Benchmark for ε-TaN (P-62m)

Lattice thermal conductivity at 300 K. Calculations give 200 W/(m K) with DFT-r2SCAN. Experiment gives 8.31 W/(m K) (thermal conductivity, ε, hexagonal) and 9.54 W/(m K) (thermal conductivity, ε, hexagonal).

Superconducting temperature. Calculations give 0 K with PBEsol + spin-orbit coupling, 0 K with Eliashberg theory (on r²SCAN's linear response, with PBEsol's spin-orbit correction), by isotropic Eliashberg theory and 0 K with DFT-r2SCAN. Measurements give 1.8 K (ε, hexagonal).

Lattice constant c. Calculations give 2.924 Å with DFT-PBE, 2.897 Å with DFT-PBEsol, 2.876 Å with DFT (LDA) and 2.913 Å with DFT-r2SCAN. In the lab it is 2.906 Å (ε, hexagonal) and 2.908 Å (ε, hexagonal, powder, Debye-Scherrer X-ray diffraction).